We ran HSE06+D3(BJ) on C10H22MgN4O16P4 [P-1] (under an applied pressure of 4 GPa) and found that its calculated band gap is 5.60 eV.